DFT results

According to PBE, cubic cesium platinum iodide (Fm-3m) (remark: doubtful) has a hole conductivity effective mass (directional harmonic mean) of 1.022 m_0.
According to PBEsol+D3(BJ), tetragonal RbNaS (P4/nmm) has a hole conductivity effective mass (directional harmonic mean) of 1.216 m_0.
At the PBE level, monoclinic TaNb2VO10 (Pm) shows a hole conductivity effective mass (directional harmonic mean) of 2.228 m_0.
According to LDA, W2SSeTe2 (P3m1) (-1.5% biaxial strain in the (0001) plane) has a hole conductivity effective mass (directional harmonic mean) of 1.035 m_0, a ΔE vs. the undeformed cell of 6.832 meV/atom and a mean in-plane stress (negative in compression) of -3.506 GPa.
At the revTPSS level, tetragonal perovskite lead titanate (+1% (001) biaxial strain) shows a hole conductivity effective mass (directional harmonic mean) of 0.469 m_0.
At the PBEsol level, monoclinic In2Ga3AlN6 (Cm) (-1.5% (001) biaxial strain) shows a hole conductivity effective mass (directional harmonic mean) of 0.366 m_0, a ΔE vs. the undeformed cell of 5.420 meV/atom and a mean in-plane stress (negative in compression) of -4.585 GPa.
At the PBEsol level, SnHfSi2O8 (Imm2) shows a hole conductivity effective mass (directional harmonic mean) of 1.572 m_0.
According to r²SCAN, rocksalt sodium bromide has a hole conductivity effective mass (directional harmonic mean) of 1.045 m_0.
At the r²SCAN level, orthorhombic LaSO (Cmce) (ε_[100] = -1.5%, uniaxial) (remark: doubtful) shows a hole conductivity effective mass (directional harmonic mean) of 0.974 m_0.
At the r²SCAN level, tetragonal BaCdF4 (P4/mmm) (remark: doubtful) shows a hole conductivity effective mass (directional harmonic mean) of 2.923 m_0.
According to r²SCAN, tetragonal ordered PbHf0.5Zr0.5O3 (P4/mmm) (remark: doubtful) has a hole conductivity effective mass (directional harmonic mean) of 1.641 m_0.
At the PBE level, tetragonal CsLaSn2O6 (I-42m) (remark: doubtful) shows a hole conductivity effective mass (directional harmonic mean) of 2.546 m_0.